Simulation summary

HSE06 gives a (11-20)-oriented surface of BeK4P2 (space group R-3m) (t_film = 5.5 Å) an ionization potential of 2.18 eV.
PBEsol predicts that a neutral Nb vacancy defect (VNb) in Co6NbTi (space group Fm-3m) (32 atoms per supercell, pure elements as reference) (remark: doubtful: the cells may be in different spin or electronic states, so their differences needn't come from the stated change) has a formation energy of 3.88 eV.
PBEsol+DMFT gives a Ge dopant on a Sb site (GeSb) (4-fold site) in Zn7Ru9Sb8 (space group Fm-3m) (1 of 8 replaced) a largest lasting moment of a d shell in the paramagnet of 0.156 μB and a largest instantaneous moment of a d shell of 1.423 μB.
TASK predicts that the (010) surface of SnSiGe2 (space group Pmc21) (21.3 Å film, hydrogen-capped) has a calculated smallest direct gap of 0.880 eV.
PBEsol predicts that a C dopant on a N site (CN) (site 6 of 8) in AlGa2B5N8 (space group R3m) (3.12% C doping) (remark: doubtful) has a net spin moment of the cell of 0.120 μB and a largest spin moment on one atom of 0.033 μB.
LDA predicts that a (110)-oriented surface of LaN2 (space group Fm-3m) (t_film = 4.1 Å) has a density of states within about 0.2 eV of the Fermi level of 0.739 states/eV per atom.
HSE06 gives a Sb dopant on a Bi site (SbBi) in BiCsO2 (space group C2/c) (1 of 8 replaced) a lattice constant a of 8.351 Å, a lattice constant b of 9.794 Å, a lattice constant c of 5.914 Å, a mean distance from the doped site to its 4 nearest neighbours of 2.079 Å and a change in volume per atom of -0.241 %.
HSE06 gives a neutral Sb-on-Rh antisite in LaIrRhSb2 (space group P4/nmm) (30-atom cell, from the pure elements) (remark: doubtful: it includes the strain energy of another functional's geometry) a formation energy of 1.48 eV.